We ran DFT-PBEsol on Nb6C2N in P312, no. 149 and found that its electronic density of states near the Fermi level (within about 0.4 eV) is 0.407 states/eV per atom, its arithmetic mean of the Voigt and Reuss shear moduli is 132.8 GPa, its E_Hill is 341.2 GPa, its highest Gamma-point phonon wavenumber of the calculated cell is 664.0 cm⁻¹, its ΔE_mix vs. P-31m Nb2N and P-31m Nb2C is -12.88 meV/atom and its polycrystalline Poisson's ratio ν (Hill average) is 0.284.
We ran PET-OMat-S+D3(BJ) (machine-learned potential) on K2Li2TiTe4 in C222, no. 21 (remark: without LO-TO splitting) and found that its highest Γ-point phonon frequency is 403 cm⁻¹.
We ran hybrid DFT (HSE06) on MgPt2Ni in Cmmm, no. 65 and found that its electronic density of states near the Fermi level (within about 0.2 eV) is 0.238 states/eV per atom, its spin polarization P close to the Fermi level is -12.08 % and its maximum site-projected spin moment is 1.342 μ_B.
When VW2N3 in R32, no. 155 is calculated with MS-PBEl, the volume per atom is 9.7 A^3/atom.
We ran DFT (r2SCAN) on Hg3ZnSTe3 in R3m, no. 160 (+1.2% biaxial strain in the (11-20) plane) and found that its E(ε) − E(0) is 1.838 meV/atom and its average in-plane stress (tensile positive) is 0.804 GPa.
We ran PET-OMat-S (machine-learned potential) on AgCuAl2 in R3m, no. 160 and found that its elastic stiffness constant C44 is 31.70 GPa, its polycrystalline Poisson's ratio ν (Hill average) is 0.383, its longitudinal acoustic velocity (polycrystalline average) is 4.642 km/s, its transverse wave speed cT in a polycrystalline solid is 2.025 km/s and its elastic Debye temperature θD is 274.8 K.
When HgZnSe2 in P3m1 is calculated with DFT (r2SCAN), the wavenumber of the lowest-lying optical phonon at the Brillouin zone centre (negative if imaginary) is 16.85 cm⁻¹.
We ran DFT (r2SCAN) on AgAlSiO4 in I-4, no. 82 and found that its arithmetic mean of the Voigt and Reuss shear moduli is 33.87 GPa, its E_Hill is 89.32 GPa, its elastic stiffness constant C11 is 129.2 GPa, its elastic stiffness constant C12 is 55.23 GPa and its elastic stiffness constant C13 is 65.75 GPa.
We ran DFT (r2SCAN) on VMn3Ga2C2 in P3m1, no. 156 and found that its volume per atom is 11.5 A^3/atom.
When ScCu3Al2O6 in P-3m1, no. 164 is calculated with PET-MAD-S 1.6 (machine-learned potential), the bulk modulus B is 168 GPa.
We ran DFT-PBEsol on CsLi2BiBr6 in R-3, no. 148 and found that its static relative permittivity is 8.8.
When L21 TiCo2Al is calculated with EAM (force field), the volume per atom is 13.8 A^3/atom.